DFT results

[PBEsol+DMFT] tetragonal MnY2S4 (space group No. 141): largest lasting moment of a d shell in the paramagnet = 4.788 μB, largest instantaneous moment of a d shell = 4.810 μB
[PBEsol+DMFT] K2TiRuO6 (space group Fm-3m): largest lasting moment of a d shell in the paramagnet = 0.765 μB, largest instantaneous moment of a d shell = 1.842 μB
[PBEsol+DMFT] Ti2VSe6 (space group C2/m), sheet, 2 layers: largest lasting moment of a d shell in the paramagnet = 1.086 μB, largest instantaneous moment of a d shell = 2.031 μB, mass enhancement of the quasiparticles = 1.789
[PBEsol+DMFT] trirutile VTa2O6 (remark: not the ground state): largest lasting moment of a d shell in the paramagnet = 2.906 μB, largest instantaneous moment of a d shell = 3.001 μB
[PBEsol+DMFT] tetragonal Zn2PdNb (space group No. 123): largest lasting moment of a d shell in the paramagnet = 0.096 μB, largest instantaneous moment of a d shell = 1.778 μB, mass enhancement of the quasiparticles = 1.088
[PBEsol+DMFT] VAu8 (space group I4/mmm), (001) surface, 4.0 Å film (remark: not the ground state): largest lasting moment of a d shell in the paramagnet = 3.426 μB, largest instantaneous moment of a d shell = 3.540 μB
[PBEsol+DMFT] monoclinic CrNb5CN5 (space group No. 6) (remark: not the ground state): largest lasting moment of a d shell in the paramagnet = 2.858 μB, largest instantaneous moment of a d shell = 3.117 μB
[PBEsol+DMFT] MnGaGe (space group P4/nmm): largest lasting moment of a d shell in the paramagnet = 1.809 μB, largest instantaneous moment of a d shell = 2.518 μB
[PBEsol+DMFT] tetragonal AlCoGe (space group No. 129): largest lasting moment of a d shell in the paramagnet = 0.268 μB, largest instantaneous moment of a d shell = 1.354 μB, mass enhancement of the quasiparticles = 1.454
[PBEsol+DMFT] Heusler AlCo2Ti (space group No. 225), mercury substituting for aluminum (Hg_Al), 1 out of 8: largest lasting moment of a d shell in the paramagnet = 0.358 μB, largest instantaneous moment of a d shell = 1.592 μB
[PBEsol+DMFT] trigonal RhCrAs (space group No. 157), molybdenum substituting for chromium (Mo_Cr), 1 out of 9 (remark: not the ground state): largest lasting moment of a d shell in the paramagnet = 3.940 μB, largest instantaneous moment of a d shell = 4.092 μB
[PBEsol+DMFT] tetragonal Cr4NbTa (space group No. 119): largest lasting moment of a d shell in the paramagnet = 0.216 μB, largest instantaneous moment of a d shell = 1.983 μB, mass enhancement of the quasiparticles = 1.238